barium gallate [I-4, tetragonal] / r²SCAN / density: 4.88 g/cm^3 / energy above the convex hull of competing phases: 62 meV per atom / atomisation energy per atom: 5.08 eV/atom
Bi1 Cu1 F6 [R-3, rhombohedral] / r²SCAN / maximum local magnetic moment: 1.18 μ_B / magnetic polarization J: 0.00 T / energetic preference for ferromagnetism over the lowest-lying alternative ordering: -34 meV per magnetic atom
Na1 O2 S1 [P2/c, monoclinic] / r2SCAN+rVV10 / density: 2.53 g/cm^3 / energy above the convex hull of competing phases: 186 meV per atom / atomisation energy per atom: 4.05 eV/atom [observed: density 2.37 g/cm³]
Rb2MnCl6 [Fm-3m] / r2SCAN+U / density: 2.98 g/cm^3 / energy above the convex hull of competing phases: -30 meV per atom
antiperovskite Nd3PbN / GGA-PBE (remark: 4f moments left out) / magnetization M: 0.00 μB/atom
CsLu6SbS11 [Pm] / HSE / calculated smallest direct gap: 2.22 eV
Te4O11F2 [C2/c] / r²SCAN / volume: 12.0 A^3/atom
I3 Rh1 Te6 [R-3c, rhombohedral] / r2SCAN+D4 / energy required to release solid I: 0.31 eV/atom